Simulation summary

Crystal & Space group & Case & Functional & Remark & Result \\
\hline
Hf12ZrAl3 & P4/mmm & neutral Zr-on-Al antisite (site 2 of 2), 32-atom cell & r2SCAN & - & D(E) averaged from about 0.4 eV below to about 0.4 eV above E_F 1.003 states/eV per atom \\
A15 AuNb3 & - & Mo on the Au site, 1-in-8 replacement & GAM & - & D(E) averaged from about 0.4 eV below to about 0.4 eV above E_F 1.113 states/eV per atom \\
GeNbTe4 & - & two-dimensional crystal & r2SCAN & - & D(E) averaged from about 0.4 eV below to about 0.4 eV above E_F 0.355 states/eV per atom \\
Hf3GeN2 & P63/mmc & neutral Hf vacancy (6-fold site), 48-atom cell & r2SCAN & - & D(E) averaged from about 0.4 eV below to about 0.4 eV above E_F 0.308 states/eV per atom \\
AgAuLa6 & C2/m & Li on the Ag site, 1-in-4 replacement & r2SCAN & - & D(E) averaged from about 0.4 eV below to about 0.4 eV above E_F 1.169 states/eV per atom \\
Cu2Ga9Y3 & C2/m & - & HSE06 & - & D(E) averaged from about 0.4 eV below to about 0.4 eV above E_F 0.278 states/eV per atom \\
Nb2CrMn & P4/mmm & neutral Nb vacancy, 32-atom cell & BLYP & - & D(E) averaged from about 0.4 eV below to about 0.4 eV above E_F 1.026 states/eV per atom \\
L21 AlCo2Zr & - & Sc on the Zr site, 1-in-8 replacement & PBEsol+SOC & - & D(E) averaged from about 0.4 eV below to about 0.4 eV above E_F 0.598 states/eV per atom; total magnetic moment per cell 6.673 Bohr magnetons; maximum site-projected spin moment 0.493 Bohr magnetons; largest magnitude of the atomic orbital moment μ_L 0.015 Bohr magnetons \\
Ba2GeTe5 & Cm & neutral native Te interstitial, 32 atoms per supercell & HSE12s & - & D(E) averaged from about 0.4 eV below to about 0.4 eV above E_F 0.114 states/eV per atom \\
CuPd12Sb3 & P4/mmm & neutral Pd vacancy defect (site 5 of 5), 32 atoms per supercell & r2SCAN+SOC & - & D(E) averaged from about 0.4 eV below to about 0.4 eV above E_F 0.503 states/eV per atom \\
fluorite-type PtSn2 & - & Re on the Sn site, 1-in-16 replacement & HSE06 & - & D(E) averaged from about 0.4 eV below to about 0.4 eV above E_F 0.310 states/eV per atom; spin polarisation of the electronic states near the Fermi level 10.82 %; total magnetic moment per cell 2.91 Bohr magnetons; maximum site-projected spin moment 2.516 Bohr magnetons \\
4Hc-Se2Ta & P6_3mc & Ge on the Se site (site 2 of 4), 12.5% Ge doping & HSE06 & - & D(E) averaged from about 0.4 eV below to about 0.4 eV above E_F 0.505 states/eV per atom \\
NiAs-type CuSn & - & Fe on the Cu site, 1-in-16 replacement & r2SCAN & - & D(E) averaged from about 0.4 eV below to about 0.4 eV above E_F 0.329 states/eV per atom; spin polarisation of the electronic states near the Fermi level -9.54 %; total magnetic moment per cell 2.387 Bohr magnetons; maximum site-projected spin moment 2.549 Bohr magnetons \\
BiNbTi6 & Amm2 & - & OFR2 & - & D(E) averaged from about 0.4 eV below to about 0.4 eV above E_F 1.216 states/eV per atom \\
Ni5Ga2Sb & I4/mmm & neutral Sb-on-Ga antisite, 32-atom cell & HSE06 & - & D(E) averaged from about 0.4 eV below to about 0.4 eV above E_F 0.359 states/eV per atom \\
HfMg2Pt3 & P-3m1 & neutral Mg vacancy defect (next to 3 Hf, 3 Mg and 8 Pt), 36 atoms per supercell & PBEsol & - & D(E) averaged from about 0.4 eV below to about 0.4 eV above E_F 0.464 states/eV per atom \\
AsSZr & C2/m & - & LDA & - & D(E) averaged from about 0.4 eV below to about 0.4 eV above E_F 0.201 states/eV per atom \\
NScZr & P3m1 & P on the N site, 1-in-9 replacement & r2SCAN+D3(BJ)-ATM & - & D(E) averaged from about 0.4 eV below to about 0.4 eV above E_F 0.689 states/eV per atom \\
AlGa2Hf2NiRu2Ti & Pm & - & r2SCAN & - & D(E) averaged from about 0.4 eV below to about 0.4 eV above E_F 0.539 states/eV per atom; excess enthalpy over a mechanical mixture of Amm2 Ti3Ru2NiGa2Al and Amm2 Hf3Ru2NiGa2Al 9.751 meV atom⁻¹ \\
BaMg6Sn2 & P4/mmm & - & r2SCAN+SOC & - & D(E) averaged from about 0.4 eV below to about 0.4 eV above E_F 0.297 states/eV per atom \\
PuSi2 & P6/mmm & - & HSE06 & not the ground state & D(E) averaged from about 0.4 eV below to about 0.4 eV above E_F 0.426 states/eV per atom; spin polarisation of the electronic states near the Fermi level 23.36 %; maximum site-projected spin moment 5.064 Bohr magnetons \\
AlSr3Zn3 & P-1 & neutral Zn vacancy defect (next to 2 Zn), 28 atoms per supercell & TM & - & D(E) averaged from about 0.4 eV below to about 0.4 eV above E_F 0.723 states/eV per atom \\
MAX-phase CGaV2 & - & - & r2SCAN & - & D(E) averaged from about 0.4 eV below to about 0.4 eV above E_F 0.562 states/eV per atom \\
TiMo3S6Se2 & Pmm2 & neutral Mo vacancy (next to 6 S), 24-atom cell & rVV10 & doubtful: the cell, or its vacuum, may be too small for this result & D(E) averaged from about 0.4 eV below to about 0.4 eV above E_F 0.242 states/eV per atom \\
AuCu4Rh & F-43m & neutral Cu vacancy defect, 24 atoms per supercell & OFR2 & - & D(E) averaged from about 0.4 eV below to about 0.4 eV above E_F 0.495 states/eV per atom \\
BaCu2Mg & R-3m & Ag on the Mg site, 1-in-8 replacement & optB88-vdW & - & D(E) averaged from about 0.4 eV below to about 0.4 eV above E_F 0.508 states/eV per atom \\
Al7Ti3 & P-1 & Sn on the Al site (site 3 of 4), 1-in-21 replacement & HSE06 & - & D(E) averaged from about 0.4 eV below to about 0.4 eV above E_F 0.353 states/eV per atom \\
ScAgCuIn & F-43m & Co substituting for Cu, 1 in 8 & BEEF-vdW & - & D(E) averaged from about 0.4 eV below to about 0.4 eV above E_F 0.436 states/eV per atom; spin polarisation of the electronic states near the Fermi level -3.48 %; maximum site-projected spin moment 1.110 Bohr magnetons \\
BaCuSr2 & R3m & - & HSE06 & - & D(E) averaged from about 0.4 eV below to about 0.4 eV above E_F 0.886 states/eV per atom \\
AlGe3Ir4Sr2 & P-4m2 & - & r2SCAN & - & D(E) averaged from about 0.4 eV below to about 0.4 eV above E_F 0.406 states/eV per atom \\
AgMgSrZn & R3m & - & PBEsol & - & D(E) averaged from about 0.4 eV below to about 0.4 eV above E_F 0.548 states/eV per atom \\
La2TaIr3Si4 & P-4m2 & - & optB86b-vdW & - & D(E) averaged from about 0.4 eV below to about 0.4 eV above E_F 0.589 states/eV per atom \\